## wurtzite GaN with 6.25% Mg on the cation sublattice compensated by V_N on 2.08% of N sites, fully relaxed, single Ga₄₅Mg₃N₄₇ SQS
HSE06 results
remark: this method missed its lab check
calculated band gap (counting any defect levels): 2.1 eV